TiRhSi (Pnma), (100) surface
functional: r²SCAN
surface energy: 2.45 J/m^2

Au5Al12Si (C2/m)
functional: r²SCAN
ΔH$_f$: -0.41 eV/atom